Simulation summary

r²SCAN+D3(BJ) gives the (010) surface of InGa4As4Sb (space group Imm2) (8.3 Å film) an E_vac − E_CBM of 3.88 eV.

TASK predicts that a 2D slab of HfW2O8 (hafnium tungstate) (space group P-3m1, trigonal) (layer count 2) has an E_vac − E_CBM of 4.65 eV.

DFT-PBEsol predicts that B3P2As(11-20) (space group P3m1, trigonal) (8.1 Å thick film) has an E_vac − E_CBM of 5.08 eV.

DFT-PBEsol gives Mg2HgSe3(010) (space group Cc, monoclinic) (12.7 Å thick film) an E_vac − E_CBM of 4.43 eV.

mBEEF gives the (110) face of PbS2 (lead(IV) sulfide) (space group Pa-3, cubic) (9.7 Å thick film) an E_vac − E_CBM of 3.32 eV.

DFT (r2SCAN) gives BaZrP2(11-20) (space group R-3m, rhombohedral) (7.8 Å thick film) an E_vac − E_CBM of 2.88 eV.

rVV10 predicts that a 2D slab of ScBi2SbSe6 (space group Cm, monoclinic) (1 ML) (remark: doubtful) has an E_vac − E_CBM of 5.03 eV.

hybrid DFT (HSE06) predicts that Cd3Se2Te(010) (space group Imm2, orthorhombic) (13.2 Å thick film) has an E_vac − E_CBM of 4.10 eV.

r²SCAN+D3(BJ) gives a 2D slab of ordered In0.25Ga0.75Se (space group Cm, monoclinic) (layer count 2) (remark: doubtful) an E_vac − E_CBM of 4.09 eV.

vdW-DF3-opt1 predicts that BaCaZnBi2(100) (space group Cmc21, orthorhombic) (7.1 Å thick film) has an E_vac − E_CBM of 3.41 eV.

PBEsol+D3(BJ) predicts that Ca2MgS3(11-20) (space group P-3m1, trigonal) (9.7 Å thick film) has an E_vac − E_CBM of 2.46 eV.

HISS+SOC predicts that the (010) surface of NaCa3Bi2H (space group Immm) (9.4 Å film) has an E_vac − E_CBM of 2.07 eV.

rVV10 predicts that a 2D slab of Mn2GeBr6 (space group C2/m, monoclinic) (1 ML) has an E_vac − E_CBM of 4.54 eV.

hybrid DFT (HSE06) predicts that AlBN2(010) (space group Pc, monoclinic) (5.6 Å thick film) has an E_vac − E_CBM of 1.89 eV.

revTPSS predicts that Rb2NaMnH6(11-20) (space group P-3m1, trigonal) (11.9 Å thick film) has an E_vac − E_CBM of 1.83 eV.

hybrid DFT (HSE06) predicts that the (001) face of CaGeO3 (calcium metagermanate) (space group C2/c, monoclinic) (5.4 Å thick film) has an E_vac − E_CBM of 2.21 eV.